DFT results

1. isolated neutral Na–Mn diatomic system, lowest state found, head-on (180° c.m. scattering), c.m. energies: scalar-relativistic r2SCAN (remark: not checked against measurements) minimum internuclear distance at a collision energy of 1000 eV 0.4135 Å, minimum internuclear distance at a collision energy of 3000 eV 0.2655 Å
2. amorphous SiO2 surface with an OH density of 4.1 nm⁻², reaction [C2H3O2]* + HfCpCl3 → Cl* + [C2H3O2]Hf(C5H5)Cl2 (HfCpCl3 = trichloro(cyclopentadienyl)hafnium) at a full inhibitor layer of acetic acid (bound by AcOH + OH* → C2H3O2* + H2O; 3.4 per nm²), 1.45 nm² supercell, gas pressure 10 Pa: transition-state theory on rev-vdW-DF2//r2SCAN+rVV10 (remark: not checked against measurements; an unconfirmed saddle; one patch of a glass that a learned potential made; the slab has a lower form; with estimated vibrations) base-10 logarithm of the per-site net rate in s⁻¹ at 150 °C, assuming no competing reactions -7.3, base-10 logarithm of the per-site net rate in s⁻¹ at 250 °C, assuming no competing reactions -6.4, base-10 logarithm of the per-site net rate in s⁻¹ at 350 °C, assuming no competing reactions -5.8
3. Zn and Ti co-doped wurtzite AlN (4.17% and 4.17% of cation sites, respectively), stress-free, single Al44Zn2Ti2N48 special quasirandom structure, collective polarization reversal through the hexagonal-BN-like intermediate: HSE06 on r2SCAN+rVV10 geometries (remark: not checked against measurements) energy barrier for polarization reversal 203.6 meV per formula unit
4. diamond cubic Si (Fd-3m), C on Si's site next to interstitial C, charge -1, spin 1/2, about C2v symmetry, nucleus: Si with 4 Si at 2.34 to 2.36 Å, 5.49 Å from the atom with the most spin, mean of 4 alike: PBEsol on HSE06 geometries spin density integrated over the atom's Voronoi cell 0.009 electrons
5. NiSi (Pmmn), with the a axis shorter than b: r2SCAN + Boltzmann transport (remark: this method missed its lab check) ρ_a(673 K), phonon-limited 28.3 μΩ cm, phonon-limited electrical resistivity along b at 673 K 27.0 μΩ cm, c-axis phonon-limited resistivity at 673 K 17.2 μΩ cm, direction-averaged phonon-limited resistivity at 673 K 23.0 μΩ cm
6. non-crystalline InGaZnO4 formed by cooling at 3 kelvin per picosecond, O atom (bonded to 1 In and 2 Zn; 3.77 Å from the defect) at an O vacancy (charge 0; the missing O was bonded to 1 In and 2 Ga; nearest metals Ga at 1.5 Å, Ga at 1.7 Å, In at 2.4 Å, In at 3.2 Å and Ga at 3.6 Å): HSE06 on r2SCAN geometries (remark: such values missed their lab check; a learned potential made the glass) electric quadrupole coupling constant C_Q of the O-17 nucleus 1.35 MHz
7. loss of neutral B from gas-phase B(PH3)⁺ to give PH3⁺: ωB97M-V//ωB97X-D3(BJ) (remark: not checked against measurements) ΔE of dissociation at 0 K 3.53 eV
8. gas-phase electron-impact dissociative ionization AsHBr2 + e⁻ → Br⁺ + AsHBr + 2e⁻: CCSD(T)//ωB97X-D3(BJ) (remark: not checked against measurements) thermochemical threshold at 0 K 14.20 eV
9. a-SiOCN (11 at.% H, Si40O40N18C10H14 supercell), reaction Si-C + NH3 → Si-NH2 + H-C of one molecule with one Si-C bond, single representative site, bond length 1.86 Å, nearest neighbors 2 O, 1 N and 1 C for the attacked Si and 2 H and 2 Si for the leaving C, whose other bonds lie at 109°, 110° and 112° to the breaking bond: r2SCAN+rVV10 (remark: this method missed its lab check on reaction energies; the glass is a bond-switching model) change in Gibbs free energy on reaction at 1 bar per gaseous species and 25 °C 0.99 eV, change in Gibbs free energy on reaction at 1 bar per gaseous species and 400 °C 1.59 eV, change in Gibbs free energy on reaction at 1 bar per gaseous species and 900 °C 2.34 eV
10. bare W(110), HfCl4 adsorbed on a full inhibitor layer of diethyl disulfide (bound by Et2S2 → 2 C2H5S*; 2.7 per nm²), less one molecule per cell,, 1.48 nm² cell: rev-vdW-DF2//r2SCAN+rVV10 (remark: not checked against measurements; it binds more strongly between the inhibitors) molecular adsorption energy (negative if bound) -0.50 eV
11. reaction of ZnCl2 with SiH4 to form Zn(SiH3)Cl and HCl in the gas phase: r2SCAN-D4//ωB97X-D3(BJ) (remark: not checked against measurements) 298 K reaction enthalpy 81.4 kJ/mol
12. gas-phase dissociative electron attachment e⁻ + Rh(acac)3 → Rh(acac)2 + acac⁻, acac: acetylacetonato: ωB97M-V//ωB97X-D3(BJ) (remark: not checked against measurements) thermochemical threshold at 0 K 0.13 eV
13. amorphous HfO2 with 6.7 OH per nm², reaction O-H* + HfCp(NMe2)3 → O-Hf(C5H5)(NMe2)2* + HNMe2 (HfCp(NMe2)3 = (cyclopentadienyl)tris(dimethylamido)hafnium) at a full inhibitor layer of butanethiol (bound by BuSH + OH* → C4H9S* + H2O; 3.3 per nm²), 1.19 nm² cell: ωB97M-V//r2SCAN+rVV10 (remark: not checked against measurements; one patch of a glass that a learned potential made) transition-state energy referenced to the reactants at infinite separation 0.71 eV, activation energy from the adsorbed state 1.72 eV, shift of the transition-state energy by the inhibitor, inhibited less uninhibited surface, each at its best site 2.52 eV, reaction energy to the adsorbed products, relative to the separated reactants -0.31 eV, ΔE, separated reactants → separated products -0.23 eV
14. amorphous indium gallium oxide with an atomic In:Ga ratio of 1:5, Ga atom (neighbours O at 1.82, 1.89 and 1.91 Å; nearest metal Ga at 2.89 Å; 1.87 Å from the defect) with the most spin in its sphere at an O vacancy (charge +1; the missing O was bonded to 4 Ga; nearest metals Ga at 1.9 Å, Ga at 2.1 Å, Ga at 2.4 Å, Ga at 2.4 Å and Ga at 3.2 Å): r²SCAN (remark: a learned potential made the glass; this form is never the stable one in HSE06) local s spin magnetization inside the PAW sphere 0.127 electrons, p-projected spin density integrated over the atomic PAW sphere 0.112 electrons, d contribution to the atomic spin moment inside the PAW sphere 0.009 electrons
15. near-interface oxygen vacancy in a-HfO2/a-In3GaZn2O8, 2.8 Å into the amorphous In3GaZn2O8 from interface 2, total charge 0, reaction: the O vacancy + H2 → 2 H on its cations: HSE (remark: one path at one site in one model; not checked against measurements) E_a,fwd 0.68 eV, activation energy for the reverse reaction, E_a,r 1.13 eV, ΔE_rxn -0.45 eV
16. reaction Rh(cod)(Cp)* + O* → Rh(cyclo[CCHCHCHCH])(cod)* + OH* on Rh(111), cod: 1,5-cyclooctadiene: harmonic transition-state theory on r2SCAN+rVV10//rev-vdW-DF2 (remark: the same calculation in rev-vdW-DF2 missed its lab check on barriers; the slab's lower magnetic state isn't used) 200 °C forward rate constant per site at unit coverages, log10(k/s⁻¹) 1.4, 300 °C forward rate constant per site at unit coverages, log10(k/s⁻¹) 3.5, 400 °C forward rate constant per site at unit coverages, log10(k/s⁻¹) 4.9, log10 of the reverse reaction rate per site in s⁻¹ at unit coverages and 300 °C -12.5